Calculations on the elementary step *SiOC(CF₃)(CHC(CF₃)(O)) → *hfac + *Si over Ir(211) (hfac: hexafluoroacetylacetonate) with RPBE//rev-vdW-DF2 (remark: not checked against measurements) yield a surface reaction energy ΔE, each adsorbate in its own cell of -0.09 eV.